With transition-state theory on r2SCAN+rVV10, we obtain for the reaction Si-O + NH3 → Si-NH2 + H-O of one molecule with one Si-O bond in non-crystalline La2Si2O7 (single site chosen for a low-energy product: bond length 1.64 Å, Si under attack bound to 4 O, departing O bound to 1 Si and 2 La with angles of 86° and 165° to that bond) (remark: not checked against measurements; a learned potential made the glass; other bonds change too; may be several orders of magnitude too high; the search is unsure in glasses with a metal; rough, as the saddle's unstable mode wasn't resolved; no tunnelling or back reaction) a decadic logarithm of the rate in s⁻¹, normalised per bond, with the dissolved molecules in equilibrium with 1 bar of gas at 25 °C of -35.2. Calculations on the reaction Sn-O + NH3 → Sn-NH2 + H-O of one molecule with one Sn-O bond in non-crystalline ZnSnO3 (one typical site: 2.03 Å bond, attacked Sn with 6 O neighbors, leaving O with 1 Zn and 2 Sn neighbors, angles to the bond 106° and 128°) with transition-state theory on r2SCAN+rVV10 (remark: not checked against measurements; a learned potential made the glass; other bonds change too; may be several orders of magnitude too high; the search is unsure in glasses with a metal; rough, as the saddle's unstable mode wasn't resolved; the energy may include a settling of the glass; a higher saddle may lie on the way; no tunnelling or back reaction) yield a decadic logarithm of the rate in s⁻¹, normalised per bond, with the dissolved molecules in equilibrium with 1 bar of gas at 25 °C of -39.8.